pristine Ta(110), surface Ta atom (bonded to 2 H and 10 Ta, and to Si of the adsorbate; 0.1 Å above the adsorbate-free surface's top heavy atom) beside the adsorbed product of the step SiH3* → SiH2* + H* (earlier: SiH4 dissociates at its bond to H), θ = 0.81 nm⁻²
functional: PBEsol ΔSCF on r²SCAN+rVV10 geometries
remark: its lab check passed, but had no case like this; the product may have lower forms
Ta 4f7/2 binding energy (referenced to the Fermi level, calibrated to one measured line): 22.30 eV
EB(Ta 4f7/2) − EB(substrate Ta 4f7/2): 0.73 eV

bare θ-TaN(0001), ending in Ta, surface Ta atom (bonded to H and 3 N; level with the adsorbate-free surface's top heavy atom; one of 3 alike) beside reacted iPrOH (split into C3H7O (on Ta) and H (on Ta)), θ = 1.12 nm⁻²
functional: PBEsol ΔSCF on r²SCAN+rVV10 geometries
remark: its lab check passed, but had no case like this; the surface is metastable, as it has a lower form; its calibration, in a metal, may not carry over; other products may be lower
Ta 4f7/2 binding energy (referenced to the Fermi level, calibrated to one measured line): 22.65 eV